Computed values

Q: What does r2SCAN-D4//rev-vdW-DF2 give for solid Y(C12H22NO2)3 (C12H22NO2 has SMILES CCC(C=C([O-])C(C)(C)C)=NCCOC) (molecular crystal, space group P21/c, 4 formula units per primitive cell, hypothetical packing copied from the Er analogue) (remark: the same calculation in rev-vdW-DF2 missed its lab check on differences between like compounds)?
A: The static sublimation energy (no vibrations) is 167.3 kJ/mol, the sublimation enthalpy at 298 K (estimated as the static energy minus 2RT) is 162.4 kJ/mol and the D4 dispersion part of the static sublimation energy is 122.7 kJ/mol.

Q: What does r2SCAN-D4//rev-vdW-DF2 give for the sublimation 1/2 Ga2(C6H15OSi)4H2(s) → GaC12H31O2Si2(g) (C6H15OSi has SMILES CC(C)(C)[Si](C)(C)[O-]) (molecular crystal, space group Pbcn, 4 formula units per primitive cell, hypothetical packing copied from the Al analogue) (remark: the same calculation in rev-vdW-DF2 missed its lab check on differences between like compounds)?
A: The static sublimation energy (no vibrations) is 181.1 kJ/mol and the sublimation enthalpy at 298 K (estimated as the static energy minus 2RT) is 176.1 kJ/mol.

Task: estimate the PBE0-D4//rev-vdW-DF2 result for solid Fe(phen)2(CNS)2 (molecular crystal, space group Pbcn, 4 formula units per primitive cell) (remark: the same calculation in rev-vdW-DF2 missed its lab check on differences between like compounds).
Answer: static sublimation energy (no vibrations) 286.9 kJ/mol, sublimation enthalpy at 298 K (estimated as the static energy minus 2RT) 281.9 kJ/mol and D4 dispersion part of the static sublimation energy 217.4 kJ/mol

Q: What does r2SCAN+rVV10//rev-vdW-DF2 give for crystalline Lu(iPr-guan)3 (hypothetical molecular crystal, P-1, primitive cell containing 2 f.u., structure prototype: the Er analog) (remark: the same calculation in rev-vdW-DF2 missed its lab check on differences between like compounds)?
A: The static sublimation energy (no vibrations) is 159.3 kJ/mol and the sublimation enthalpy at 298 K is 155.8 kJ/mol.